Formula	Symmetry	Case	Theory	Result
tetragonal FeRh3Al2	P4/mmm, tetragonal	-2.4% biaxial strain in the (001) plane	DFT-PBEsol	length of lattice vector a 2.884 Å; c-axis lattice parameter 9.244 Å; ρ 9.041 g/cm³; avg. NN distance r_NN 2.540 Å; distance from aluminum to the closest atom in its first coordination shell 2.524 Å; first-shell Al bond distance (max.) 2.558 Å
Cs4BeAs2	R-3m	-	DFT-HSE06	length of lattice vector a 6.223 Å; c-axis lattice parameter 27.36 Å; ρ 3.749 g/cm³; avg. NN distance r_NN 2.993 Å
Hf2CoIn	P4/mmm	no spin	DFT-PBEsol	length of lattice vector a 3.039 Å; c-axis lattice parameter 7.819 Å; ρ 12.21 g/cm³; avg. NN distance r_NN 2.768 Å
tetragonal TaMo3Ru10Co2	I4/mmm, tetragonal	-	DFT-r2SCAN	length of lattice vector a 5.395 Å; c-axis lattice parameter 15.12 Å; ρ 12.05 g/cm³; avg. NN distance r_NN 2.644 Å; distance from ruthenium to the closest atom in its first coordination shell 2.624 Å; first-shell Ru bond distance (max.) 2.753 Å
Mg4Ag3	I4/mmm	-	DFT-r2SCAN	length of lattice vector a 3.296 Å; c-axis lattice parameter 23.86 Å; ρ 5.391 g/cm³; avg. NN distance r_NN 2.838 Å
cubic YRu	Pm-3m, cubic	-	DFT-r2SCAN	length of lattice vector a 3.392 Å; ρ 8.080 g/cm³; avg. NN distance r_NN 2.938 Å; distance from yttrium to the closest atom in its first coordination shell 2.938 Å; first-shell Y bond distance (max.) 2.938 Å
Hf4ZrS6Se4	P3m1	at 0.5 GPa	HSE06+D3	length of lattice vector a 3.663 Å; c-axis lattice parameter 30.24 Å; ρ 6.207 g/cm³; avg. NN distance r_NN 2.568 Å; distance from zirconium to the closest atom in its first coordination shell 2.542 Å; first-shell Zr bond distance (max.) 2.672 Å
hexagonal Mo3VS8	P-6m2, hexagonal	at 4.5 GPa	rev-vdW-DF2	length of lattice vector a 3.127 Å; c-axis lattice parameter 23.23 Å; ρ 5.025 g/cm³; avg. NN distance r_NN 2.378 Å; distance from vanadium to the closest atom in its first coordination shell 2.330 Å; first-shell V bond distance (max.) 2.330 Å